Calculated properties

[r2SCAN+rVV10] C₂₈H₂₀Br₂HgN₈O₂ (space group No. 2): number of electrons in occupied 5d states per Hg atom = 10, band center ε_5d − E_VBM of occupied Hg states = -5.92 eV, number of electrons in occupied 2p states per C atom = 2.6, band center ε_2p − E_VBM of occupied C states = -5.27 eV, number of electrons in occupied 2p states per O atom = 4.6, band center ε_2p − E_VBM of occupied O states = -3.67 eV